DFT results

Compound; Space group; Functional; Ba-5d N(E_F) per eV per Ba atom; In-5s N(E_F) per eV per In atom; In-5p N(E_F) per eV per In atom; Ga-4s N(E_F) per eV per Ga atom; Ga-4p N(E_F) per eV per Ga atom
Ga3InBa2; No. 69; r2SCAN meta-GGA; 0.53; 0.006; 0.58; 0.006; 0.47